DFT results

Task: estimate the DFT (PBEsol) result for a (010)-oriented surface of Ta-W-Mo compound Ta3WMo2 (Amm2) (6.4 Å film).
Answer: density of states within about 0.2 eV of the Fermi level 1.266 states/eV per atom

Task: estimate the DFT (PBE) result for a (110)-oriented surface of lithium silver germanide (LiAg2Ge) (Fm-3m) (4.5 Å film).
Answer: density of states within about 0.2 eV of the Fermi level 0.345 states/eV per atom